rock-salt PbSe [Fm$\bar{3}$m], uniaxial [111] strain of -3% | WC | E(ε) − E(0): 3.398 meV per atom | σ (uniaxial, tension positive): -1.246 GPa
SnO$_2$ (tin oxide), sheet, +1% in-plane uniaxial strain perpendicular to the shortest lattice vector | vdW-DF2 | CBM effective mass: 0.35 m_e